monoclinic Mn2Pd5Au5 (C2/m, monoclinic) | r²SCAN | net spin moment 0.78 μB per atom
monoclinic YbV(AsO4)2 (C2/m, monoclinic) | r2SCAN+U | net spin moment 0.08 μB per atom
monoclinic Na2AcPuO6 (P2_1/c, monoclinic) | r2SCAN+U | net spin moment 0.00 μB per atom
orthorhombic YMnInS3 (Cmcm, orthorhombic) | r²SCAN | net spin moment 0.00 μB per atom
Ti3P2S8 (P-3m1) | r2SCAN+rVV10 | net spin moment 0.15 μB per atom
Ni3IrPt4 (I4/mmm) | r²SCAN | net spin moment 0.48 μB per atom
trigonal KCe2I6 (P-31m, trigonal) | r2SCAN+U | net spin moment 0.00 μB per atom
tetragonal Pu2TcIn (P4/mmm, tetragonal) | r²SCAN | net spin moment 0.00 μB per atom
tetragonal HfTi2Zn (P4/mmm, tetragonal) | r²SCAN | net spin moment 0.00 μB per atom
cubic Rb4AcNp3O12 (Im-3m, cubic) | r²SCAN | net spin moment 0.00 μB per atom
ScAgGa (P-6m2) | r²SCAN | net spin moment 0.09 μB per atom
hexagonal Gd3Co11B4 (P6/mmm, hexagonal) | r²SCAN | net spin moment 0.60 μB per atom [lab value: saturation moment per atom = 0.605 μB]